DFT results

MACE-MPA-0 (machine-learned potential) predicts that PrScPt2Ge2 (C2/m) has a cell volume per atom of 20 A^3/atom. r2SCAN predicts that Ru6Mn3CrNb2 (C2/m) (remark: doubtful: it includes the strain energy of another functional's geometry) has a mixing energy relative to NbMnRu2 and CrMnRu2 in the P4/mmm structure of 2.538 meV per atom.